Nb12MoSn3 in Pmmm was studied in r2SCAN, where its colour CIELAB (L*) equals 82, its colour CIELAB (a*) equals 2, its colour CIELAB (b*) equals 4 and its colour CIELAB (C*) equals 4.

ScCoB2 in Pnma was studied in r2SCAN, where its colour CIELAB (L*) equals 75, its colour CIELAB (a*) equals -2, its colour CIELAB (b*) equals 2 and its colour CIELAB (C*) equals 3.

HgSnSe in Cmcm was studied in r2SCAN+rVV10, where its colour CIELAB (L*) equals 77, its colour CIELAB (a*) equals 0.00, its colour CIELAB (b*) equals -3 and its colour CIELAB (C*) equals 3.

RhPdBi in P4/nmm was studied in r2SCAN, where its colour CIELAB (L*) equals 81, its colour CIELAB (a*) equals 3, its colour CIELAB (b*) equals 4 and its colour CIELAB (C*) equals 5.

Y4NiIr2 in R-3m was studied in r2SCAN, where its colour CIELAB (L*) equals 75, its colour CIELAB (a*) equals 1, its colour CIELAB (b*) equals 10 and its colour CIELAB (C*) equals 11.

Within r2SCAN, LaYAu2 in P4/mmm is found to have a colour CIELAB (L*) of 80, a colour CIELAB (a*) of -9, a colour CIELAB (b*) of 11 and a colour CIELAB (C*) of 14.

Within r2SCAN, LaIr5 in P6/mmm is found to have a colour CIELAB (L*) of 85, a colour CIELAB (a*) of -1, a colour CIELAB (b*) of 5 and a colour CIELAB (C*) of 5.

Within r2SCAN, Sc3Rh2Ga in P4/mmm is found to have a colour CIELAB (L*) of 74, a colour CIELAB (a*) of 3, a colour CIELAB (b*) of 8 and a colour CIELAB (C*) of 9.